First-principles data

Crystal & Space group & Case & Theory & Remark & Substitution energy [eV] \\
\hline
ordered Cd₀.₇₅Hg₀.₂₅S & P-43m & Ga_Hg, 1 in 4 & MS0 & doubtful & -0.39 \\
Y₂CS & P6₃/mmc & N_C, 1 in 8 & r2SCAN & - & -2.62 \\
ZrMo2O8 & C2/m & Ta substituting for Zr, 1 in 4 & MS1 & doubtful: it includes the strain energy of another functional's geometry & 2.58 \\
RhPt3 & I4/mmm & Au substituting for Rh, 1 in 8 & HSE06 & - & 0.35 \\
Fe2Pt9Au & P4/mmm & Al substituting for Pt (site 3 of 4), 1 in 36 & r2SCAN & - & -1.93 \\
YSc4Ir5 & P4/mmm & Mg substituting for Sc (8-fold site), 1 in 16 & r2SCAN+SOC & doubtful: it includes the strain energy of another functional's geometry & 1.28 \\
silver lanthanum molybdate & I-4 & Zn_Ag, 1 in 4 & PBEsol & - & -0.28 \\
Cu₂RbI₃ & Pnma & Tl_Rb, 1 in 8 & PBEsol & - & 1.87 \\
In₆NP₄As & R3 & S_P (site 2 of 2), 1 in 8 & r2SCAN & - & -0.23 \\
β-beryllium oxide & - & Se_Be, 1 in 16 & r2SCAN+D4 & doubtful: it includes the strain energy of another functional's geometry & 10.49 \\
Cu₅Ni₂Pt & Pbam & Ag_Pt, 1 in 4 & PET-OMat-S (machine-learned potential) & - & 0.82 \\
YAgAl & P31m & Ni substituting for Ag (next to 6 Al and 3 Y), 1 in 9 & LDA & doubtful: it includes the strain energy of another functional's geometry & -0.47 \\
CrBaS₂ & P4/nmm & Al_Cr, 1 in 8 & SCAN+rVV10 & doubtful: it includes the strain energy of another functional's geometry & -0.31 \\
ordered SnS₁.₅Se₀.₅ & - & Bi_Se in a sheet, 1 in 6 & r2SCAN & - & 2.16 \\
Al₄Bi₂O₉ & Pbam & Zn_Al (6-fold site), 1 in 8 & HSE06 & doubtful: it includes the strain energy of another functional's geometry & 6.94 \\
B3 zinc oxide & - & As_Zn, 1 in 16 & HSE06 & doubtful: it includes the strain energy of another functional's geometry & 4.05 \\
ZnIr₄Ca₂Ge₃ & C222 & Sb_Ge (5-fold site), 1 in 9 & r2SCAN & - & 0.68 \\
LiHFeAsO5 & P-1 & N substituting for O (site 4 of 5), 1 in 20 & r2SCAN & not the ground state & 4.38 \\
Al₅CoSc & P4/mmm & Mn_Co, 1 in 4 & optB88-vdW & doubtful: it includes the strain energy of another functional's geometry & 1.08 \\
InPd₅Se & P4/mmm & S_Se, 1 in 4 & LDA & doubtful: it includes the strain energy of another functional's geometry & -0.61 \\
Al₂AgSc₂ & P4/mbm & Au_Ag, 1 in 6 & MS0 & doubtful: it includes the strain energy of another functional's geometry & -1.22 \\
CoCu₂SiO₅ & C2/m & Fe_Co, 1 in 4 & r2SCAN & - & -0.42 \\
SrP₄ & P-1 & K_Sr, 1 in 6 & TM & doubtful: it includes the strain energy of another functional's geometry & 2.03 \\
ordered CdS₀.₇₅Se₀.₂₅ & P-4m2 & Bi_Cd (next to 2 S and 2 Se), 1 in 16 & r2SCAN-L & doubtful: it includes the strain energy of another functional's geometry & 2.30 \\